GGA-PBEsol predicts that antisite disorder in RuAl (space group Pm-3m) (long-range order parameter 0.75, where 1 is ordered and 0 random, begun with parallel moments) has a shortest Al–Al distance of 2.56 Å, a minimum Al–Ru nearest-neighbor distance of 2.44 Å and a shortest Ru–Ru distance of 2.44 Å.